DFT results

* gas-phase reaction ZnMe(NiPr2) → ZnMe(NHiPr) + propene: transition-state theory on r2SCAN-D4//PBE0-D3(BJ) (remark: not checked against measurements) log10(k∞/s⁻¹) at 200 °C -14.5, log10(k∞/s⁻¹) at 300 °C -9.6, log10(k∞/s⁻¹) at 400 °C -6.2
* the gas-phase reaction BiH2(NEt2) → BiH + HNEt2: transition-state theory on ωB97M(2)//PBE0-D3(BJ) (remark: not checked against measurements; the products need a change of spin) log10(k∞/s⁻¹) at 200 °C -1.4, log10(k∞/s⁻¹) at 300 °C 1.2, log10(k∞/s⁻¹) at 400 °C 3.0
* gas-phase reaction Hf(NHtBu)(NMe2)3 → Hf(NH2)(NMe2)3 + Me2C=CH2: transition-state theory on PBE0-D3(BJ) (remark: not checked against measurements) log10(k∞/s⁻¹) at 200 °C -18.0, log10(k∞/s⁻¹) at 300 °C -12.6, log10(k∞/s⁻¹) at 400 °C -8.7
* the gas-phase reaction GaCl2(O2CH) → GaHCl2 + CO2: transition-state theory on ωB97M(2)//PBE0-D3(BJ) (remark: not checked against measurements) log10(k∞/s⁻¹) at 200 °C -5.0, log10(k∞/s⁻¹) at 300 °C -1.8, log10(k∞/s⁻¹) at 400 °C 0.5
* gas-phase reaction BCl2(NEtMe) → BCl2(NHMe) + C2H4: transition-state theory on CCSD(T)//PBE0-D3(BJ) (remark: not checked against measurements) log10(k∞/s⁻¹) at 200 °C -24.9, log10(k∞/s⁻¹) at 300 °C -18.1, log10(k∞/s⁻¹) at 400 °C -13.3
* gas-phase reaction Zn(OiPr)2 → ZnH(OiPr) + Me2CO: transition-state theory on r2SCAN-D4//PBE0-D3(BJ) (remark: not checked against measurements) log10(k∞/s⁻¹) at 200 °C -1.0, log10(k∞/s⁻¹) at 300 °C 1.4, log10(k∞/s⁻¹) at 400 °C 3.2
* gas-phase reaction WO(NMe2)4 → W(O)H(NMe2)3 + MeN=CH2: transition-state theory on ωB97M-V//PBE0-D3(BJ) (remark: not checked against measurements) log10(k∞/s⁻¹) at 200 °C -5.0, log10(k∞/s⁻¹) at 300 °C -1.9, log10(k∞/s⁻¹) at 400 °C 0.2
* gas-phase reaction BMe2(vinyl) → BHMe2 + C2H2: transition-state theory on CCSD(T)//PBE0-D3(BJ) (remark: not checked against measurements) log10(k∞/s⁻¹) at 200 °C -11.6, log10(k∞/s⁻¹) at 300 °C -7.3, log10(k∞/s⁻¹) at 400 °C -4.2
* gas-phase reaction LuEt3 → LuHEt2 + C2H4: transition-state theory on PBE0-D3(BJ) (remark: not checked against measurements; the saddle lies below the separated products) log10(k∞/s⁻¹) at 200 °C 3.6, log10(k∞/s⁻¹) at 300 °C 5.2, log10(k∞/s⁻¹) at 400 °C 6.4
* gas-phase reaction Y(NMe2)3 → YH(NMe2)2 + MeN=CH2: transition-state theory on ωB97M-V//PBE0-D3(BJ) (remark: not checked against measurements; the saddle lies below the separated products) log10(k∞/s⁻¹) at 200 °C -1.3, log10(k∞/s⁻¹) at 300 °C 2.2, log10(k∞/s⁻¹) at 400 °C 4.7
* the gas-phase reaction Ge(NMe2)2 → GeH(NMe2) + MeN=CH2: transition-state theory on CCSD(T)//PBE0-D3(BJ) (remark: not checked against measurements) log10(k∞/s⁻¹) at 200 °C -3.9, log10(k∞/s⁻¹) at 300 °C -0.8, log10(k∞/s⁻¹) at 400 °C 1.4
* gas-phase reaction TeHCl → Te + HCl: transition-state theory on r2SCAN-D4//PBE0-D3(BJ) (remark: not checked against measurements; the products need a change of spin) log10(k∞/s⁻¹) at 200 °C -3.2, log10(k∞/s⁻¹) at 300 °C -0.3, log10(k∞/s⁻¹) at 400 °C 1.7
* gas-phase reaction HfCp(OiPr)3 → HfCp(OH)(OiPr)2 + propene: transition-state theory on ωB97M-V//PBE0-D3(BJ) (remark: not checked against measurements) log10(k∞/s⁻¹) at 200 °C -15.6, log10(k∞/s⁻¹) at 300 °C -10.4, log10(k∞/s⁻¹) at 400 °C -6.8
* gas-phase reaction SiH3(NEtMe) → SiH2 + HNEtMe: transition-state theory on r2SCAN-D4//PBE0-D3(BJ) (remark: not checked against measurements; the saddle lies below the separated products) log10(k∞/s⁻¹) at 200 °C -15.2, log10(k∞/s⁻¹) at 300 °C -10.2, log10(k∞/s⁻¹) at 400 °C -6.7
* gas-phase reaction SiH3(NHtBu) → SiH3(NH2) + Me2C=CH2: transition-state theory on ωB97M(2)//PBE0-D3(BJ) (remark: not checked against measurements) log10(k∞/s⁻¹) at 200 °C -19.5, log10(k∞/s⁻¹) at 300 °C -13.6, log10(k∞/s⁻¹) at 400 °C -9.5
* gas-phase reaction SeH(tBu) → SeH2 + Me2C=CH2: transition-state theory on CCSD(T)//PBE0-D3(BJ) (remark: not checked against measurements) log10(k∞/s⁻¹) at 200 °C -11.1, log10(k∞/s⁻¹) at 300 °C -6.7, log10(k∞/s⁻¹) at 400 °C -3.6